Computed values

Compound & Symmetry & Case & observed & Theory & Remark & Result \\
\hline
triclinic GeP$_{3}$SbSiZn$_{2}$ & P1 & - & - & PET-OMat-S (machine-learned potential) & - & G$_{VRH}$ 42.85 GPa; polycrystalline Young's modulus (Hill) 106.0 GPa; frequency of the highest optical mode at Γ in the computed cell 439.4 1/cm; mixing energy relative to Zn$_{2}$Si$_{2}$P$_{3}$Sb and Zn$_{2}$Ge$_{2}$P$_{3}$Sb in the C2 structure 0.470 meV per atom; ν$_{VRH}$ 0.236; aggregate compressional wave velocity V$_{P}$ 5.418 km/s \\
Zn2In3 & P4/mbm & (100) surface, 3.6 Å film & - & vdW-DF3-opt2 & doubtful & work function 4.08 eV \\
ClScSe & - & two-dimensional (2D) nanosheet & - & MS-PBEl & - & E$_{vac}$ − E$_{CBM}$ 4.29 eV \\
Ni3P & Cmcm & (001) surface, 6.6 Å film & bulk Ni3P (I-4): band gap 0 eV (a metal, no gap) & hybrid DFT (HSE06) & - & computed band gap 0.00 eV \\
Zr6B2CS3 & C2/m & (100) surface, 22.5 Å film & - & hybrid DFT (HSE06) & - & D(E) averaged from about 0.2 eV below to about 0.2 eV above E$_{F}$ 0.254 states/eV per atom \\
monoclinic cadmium mercury zinc sulfide (CdHg$_{3}$ZnS$_{5}$) & Cm & Va$_{\mathrm{S}}^{×}$ defect (site 3 of 5), 30-atom simulation cell, with respect to the elemental phases & - & DFT (PBEsol) & - & E$_{form}$ 1.37 eV \\
orthorhombic V-Cr-Mn compound V$_{3}$Cr$_{3}$Mn$_{2}$ & Pmmm & Sn$_{\mathrm{Cr}}$ defect (next to 2 Cr and 6 V), substitution level 1/12 & - & WC & doubtful: it includes the strain energy of another functional's geometry & substitution energy 1.67 eV \\
tetragonal Ta-W compound TaW$_{4}$ & I4/m & Va$_{\mathrm{W}}^{×}$ defect, 25-site supercell & - & DFT (r2SCAN) & - & D(E) averaged from about 0.4 eV below to about 0.4 eV above E$_{F}$ 0.508 states/eV per atom \\
Cd4S2SeTe & Amm2 & - & - & DFT (r2SCAN) & - & hole eff. mass (directional harmonic avg.) 0.286 m0 \\
trigonal cadmium mercury selenide (Cd$_{5}$HgSe$_{6}$) & P31m & - & - & Stillinger-Weber (force field) & - & bulk modulus B$_{0}$ 53 GPa \\
Ca4Pd3PtIn2 & P1 & - & - & r²SCAN+SOC & - & computed band gap 0.00 eV \\
AgGaBr2I2 & P1 & - & - & AM05 & - & computed largest spacing between adjacent energy levels near the Fermi level 2.602 eV; computed ε(lowest unoccupied) − ε(highest occupied) 2.602 eV \\
orthorhombic zinc metagermanate & Pnma & Cu$_{\mathrm{Zn}}$ defect, substitution level 1/8 & - & hybrid DFT (HSE06) & - & computed largest spacing between adjacent energy levels near the Fermi level 3.692 eV; computed ε(lowest unoccupied) − ε(highest occupied) 3.692 eV; net spin magnetic moment per cell 1 μB; maximum spin magnetic moment on a single atom 0.767 μB \\
Y2CI2 & P-3m1 & sheet, 3 layers & - & optB86b-vdW & - & electron band mass 0.31 m0 \\
orthorhombic W-Ag compound W$_{5}$Ag & Cmmm & (100) facet, d$_{slab}$ = 9.1 Å & - & DFT (PBEsol) & - & D(E) averaged from about 0.2 eV below to about 0.2 eV above E$_{F}$ 1.033 states/eV per atom \\
monoclinic Al$_{4}$As$_{2}$GaInP$_{4}$ & Cm & - & - & MACE-MPA-0 (machine-learned potential) & - & enthalpy of formation -0.48 eV per atom \\
orthorhombic Ta-Pd compound Ta$_{2}$Pd & Fmmm & (001) facet, d$_{slab}$ = 12.8 Å & - & r²SCAN+SOC & - & D(E) averaged from about 0.2 eV below to about 0.2 eV above E$_{F}$ 0.948 states/eV per atom \\
Mo4 Re1 S9 Te1 & Cm, monoclinic & freestanding sheet, 1-layer-thick film & - & rVV10 & doubtful & work function 4.05 eV \\
gallium-III & I4/mmm & (110) facet, d$_{slab}$ = 10.0 Å & Ga (Cmce): work function 4.2 eV (metallic) & DFT (PBEsol) & - & work function 4.30 eV \\
orthorhombic lithium zirconate & Cmmm & (010) facet, d$_{slab}$ = 4.7 Å & - & vdW-DF-cx & - & VBM depth below vacuum 5.74 eV \\
orthorhombic C$_{3}$Si$_{2}$W & Imm2 & (100) facet, d$_{slab}$ = 6.1 Å & - & hybrid DFT (HSE06) & - & D(E) averaged from about 0.2 eV below to about 0.2 eV above E$_{F}$ 0.271 states/eV per atom \\
LaCo2As2 & I4/mmm & (101) surface, 7.5 Å film & - & PET-OMat-S (machine-learned potential) & - & surface energy per unit area 0.88 J m⁻² \\
tetragonal titanium aluminum nitride (TiAl$_{3}$N$_{4}$) & I4/mmm & - & - & DFT (PBEsol) & - & D(E) averaged from about 0.2 eV below to about 0.2 eV above E$_{F}$ 0.278 states/eV per atom \\
CaPdAl6 & P4/mmm & In substituting for Pd, 1 in 4 & - & DFT (r2SCAN) & - & a-axis lattice constant 4.268 angstrom; cell parameter along the c axis 8.696 angstrom; mean dopant–neighbour distance over the 8 closest atoms 2.770 angstrom; relative change in volume per atom 2.632 % \\